DFT results

Compound; System; Functional; Remark; Result
a-SiO2 on a-InGaZnO4; "Ga atom (bonded to 4 O at 1.86 to 2.02 Å and 1 F at 1.97 Å; bonded to the added F; 2.4 Å into the amorphous InGaZnO4 from the interface) at an O vacancy with added H and F (charge +2; 2.9 Å into the amorphous InGaZnO4 from the interface) in a stack"; r²SCAN ΔSCF on HSE06 geometries; "atoms' shifts narrowly missed their lab check; one small model of the interface; includes a wider rearrangement of the stack"; EB(Ga 2p, with defect) − EB(Ga 2p, same atom without defect) 0.88 eV
amorphous 1:3:6 indium-gallium-zinc oxide; "Ga atom (neighbours O at 1.83, 1.88 and 1.94 Å; H at 1.57 Å; nearest metal Zn at 3.04 Å; 1.57 Å from the defect) at an O vacancy with one H 4.2 Å away (charge -1; as H on metal; the missing O was bonded to 1 Ga and 3 Zn; the metals nearest to the vacant site are Zn at 1.4 Å, Zn at 1.4 Å, Zn at 1.6 Å, Zn at 3.4 Å and Zn at 3.4 Å)"; r²SCAN ΔSCF; "not checked against measurements; a learned potential made the glass; metals trap two of the electrons, and in HSE06 such forms are almost never as stable as charge +1; without the cell's charged background, about 0.2 eV higher per unit of positive charge"; Ga 2p BE shift vs. mean Ga BE of the defect-free film -0.26 eV